## amorphous SiO$_2$ surface with an OH density of 4.1 nm⁻², etch step (*O)2Si(OH)2 + H2O(g) → (*O)Si(OH)3 + *OH (H2O breaking the Si-O back bond, with a neighbouring group of the surface as the proton's relay), at one SiO₄ unit with initial-state Si–O distances of 1.60, 1.63, 1.64 and 1.64 Å, lateral cell area 1.45 nm²
r²SCAN+rVV10 results
remark: one patch of a glass that a learned potential made; one site of one small amorphous model; the surface is metastable, as it has a lower form
zero-point correction to the activation barrier from the adsorbed state: -0.10 eV
zero-point energy correction to the transition-state energy, relative to the separated reactants: 0.00 eV
ΔZPE of adsorption before reaction: 0.1 eV
zero-point energy correction to the reaction energy, from separated reactants to product: 0.07 eV

## clean Ge(100)-p(2×2) surface with buckled dimers, etch step CH2F2(g) → CH2F (on 1 Ge) + F (on 1 Ge) (CH2F2 breaking its C-F bond), 1.28 nm² surface cell
r²SCAN+rVV10 results
ZPE correction to the activation energy from the adsorbed state: -0.07 eV
ZPE correction to the transition-state energy relative to the separated reactants: -0.05 eV
ΔZPE for reactant adsorption: 0.02 eV
ZPE correction to the reaction energy (separated reactants → product): -0.03 eV

## clean Ge(001)-(2×1) with a top layer of Si, reaction Si2H6(g) → Si2H5* + H* (dissociative adsorption) at the two atoms of one dimer (bare Si and bare Si), 2.56 nm² surface cell
r²SCAN+rVV10 results
zero-point energy correction to the activation energy from the adsorbed state: -0.03 eV
zero-point energy correction to the transition-state energy relative to the separated reactants: -0.01 eV
zero-point correction to E$_{ads}$ before reaction: 0.02 eV
zero-point energy correction to the reaction energy from the separated reactants to the product: 0.04 eV

## clean silicon (001) surface with a 2×1 reconstruction, reaction H2S(g) → SH* + H* (dissociative adsorption) at the two atoms of one dimer (bare Si and bare Si), 2.36 nm² surface cell
r²SCAN+rVV10 results
zero-point energy correction to the activation energy from the adsorbed state: -0.08 eV
zero-point energy correction to the transition-state energy relative to the separated reactants: 0.00 eV
zero-point correction to E$_{ads}$ before reaction: 0.08 eV
zero-point energy correction to the reaction energy from the separated reactants to the product: 0.08 eV

## chlorinated monoclinic HfO2(-111), with 9.2 Cl per nm², ligand transfer Cl* + Hacac → acac* + HCl, which hands acac to a top Hf atom (originally bonded to 4 O and 3 Cl), 1.31 nm² cell
r²SCAN+rVV10 results
remark: includes the strain of a crowded layer
zero-point correction to the activation barrier from the adsorbed state: -0.11 eV
zero-point energy correction to the transition-state energy, relative to the separated reactants: -0.07 eV
ΔZPE of adsorption before reaction: 0.03 eV

## otherwise uncovered (110) surface of GaAs, reaction PH3(g) + CH3* → PH2* + CH4(g) (exchange with a surface group; the molecule's H atom bonds to the surface group's C atom, and the rest of the molecule stays on the surface) at a surface Ga atom, As-H at a neighbouring site, 1.35 nm² periodic surface cell
r²SCAN+rVV10 results
zero-point energy correction to the activation energy from the adsorbed state: -0.09 eV
zero-point energy correction to the transition-state energy relative to the separated reactants: -0.01 eV
zero-point correction to E$_{ads}$ before reaction: 0.07 eV
change in zero-point energy from the separated reactants to the separated products: 0.06 eV

## Cl-covered Si(001)-2×1, with one C atom just under the site, reaction GeH4(g) + Cl* → H* + GeH3Cl(g) (exchange with a surface group; the two bonds swap partners) at a surface Si atom, 2.36 nm² cell
r²SCAN+rVV10 results
zero-point energy correction to the activation energy from the adsorbed state: 0.01 eV
zero-point energy correction to the transition-state energy relative to the separated reactants: 0.03 eV
zero-point correction to E$_{ads}$ before reaction: 0.02 eV
change in zero-point energy from the separated reactants to the separated products: 0.04 eV